Computed values

transition-state theory with Eckart tunneling on PW6B95-D3(BJ)//ωB97X-D3(BJ) gives the gas-phase protolysis NiCp2 + CH3SH → Ni(CH3S)Cp + CpH (remark: the same calculation in ωB97M-V missed its lab check on rates) a log10 of the rate constant in cm³ molecule⁻¹ s⁻¹ (100 °C, high-pressure limit) of -24.1, a log10 of the rate constant in cm³ molecule⁻¹ s⁻¹ (200 °C, high-pressure limit) of -21.9, a log10 of the rate constant in cm³ molecule⁻¹ s⁻¹ (300 °C, high-pressure limit) of -20.4 and a log10 of the rate constant in cm³ molecule⁻¹ s⁻¹ (400 °C, high-pressure limit) of -19.4.
r²SCAN+rVV10//rev-vdW-DF2 predicts that AlH2(Me-amd) adsorbed on Al/Ru-terminated RuAl(110) (Me-amd: N,N'-dimethylacetamidinate) (remark: the same calculation in rev-vdW-DF2 missed its lab check on binding energies; the slab's lower magnetic state isn't used) has a harmonic free energy of adsorption at 10 Pa (200 °C) of -3.10 eV, a harmonic free energy of adsorption at 10 Pa (300 °C) of -2.84 eV and a harmonic free energy of adsorption at 10 Pa (400 °C) of -2.58 eV.
r2SCAN predicts that Hf on Zr's site next to N on O's site in monoclinic ZrO2 (P21/c) (charge +2, at a 3-fold site of O, C1 symmetry) has a bond length N-O (at the defect) of 1.389 Å and a net spin moment of 1 μB.
rev-vdW-DF2 predicts that the reaction AlCpI2* → AlCpI* + I* on Al-terminated NiAl(100) (remark: this method puts whole depositions too far uphill; an adsorbate's ring lies on the surface, and has nearly left its metal) has a reaction energy (each species adsorbed separately) of -0.43 eV.